Compound & Space group & Case & Method & Formation energy [eV per atom] & experiment \\
\hline
SrGeO$_{3}$ & #221 & - & DFT-r2SCAN & -2.44 & - \\
HfRhAs & Pnma & - & DFT-r2SCAN & -1.06 & - \\
Cu4AuPO4 & P-1 & - & r2SCAN+rVV10 & -1.08 & - \\
Fe$_{23}$O$_{32}$ & #12 & - & r2SCAN+U & -1.66 & - \\
Mn2VTe5 & P-6m2 & - & r2SCAN+rVV10 & -0.39 & - \\
Sc$_{3}$MoN$_{5}$ & #12 & - & DFT-r2SCAN & -1.50 & - \\
Ni3Fe2SnO8 & P2/m & - & r2SCAN+U & -1.49 & - \\
HfZr2C & C2/m & no spin & DFT-r2SCAN & -0.46 & - \\
Bi$_{2}$NiHfO$_{6}$ & #14 & - & r2SCAN+U+rVV10 & -2.04 & - \\
BeFe2CeB5 & Imm2 & - & DFT-r2SCAN & -0.38 & - \\
Ni$_{3}$Ti$_{5}$Cl$_{24}$ & #12 & - & r2SCAN+U+rVV10 & -1.53 & - \\
CsCr$_{2}$OsO$_{6}$ & #182 & - & r2SCAN+U & -1.93 & - \\
Y11VB18O3 & P3m1 & - & DFT-r2SCAN & -1.07 & - \\
Mn2Ti3N5 & R-3m & - & r2SCAN+U & -1.17 & - \\
SrRu$_{2}$Te$_{5}$ & #31 & - & DFT-r2SCAN & -0.49 & - \\
Cu$_{2}$GeSb$_{2}$S$_{6}$ & #36 & spin polarisation off & optB86b-vdW & -0.24 & - \\
Ba$_{2}$CuSe$_{3}$ & #71 & - & DFT-r2SCAN & -1.60 & - \\
SrF$_{2}$ & #38 & - & DFT-r2SCAN & -4.21 & SrF2 (Fm-3m): formation enthalpy -1215 kJ/mol (298 K) \\
cubic Laves phase HoRh$_{2}$ & - & - & DFT-r2SCAN & -0.82 & - \\
GdBiO$_{3}$ & #194 & - & DFT-r2SCAN & -2.35 & - \\
Ti$_{4}$Fe$_{3}$Ir$_{2}$Sb$_{3}$ & #160 & - & DFT-r2SCAN & -0.49 & - \\
Zr$_{2}$Mo$_{2}$Si & #2 & - & DFT-r2SCAN & -0.42 & - \\
SnTe2 & P-3m1 & - & r2SCAN+rVV10 & -0.14 & - \\
GaSbSe$_{3}$ & #14 & spin polarisation off & r2SCAN+rVV10 & -0.38 & - \\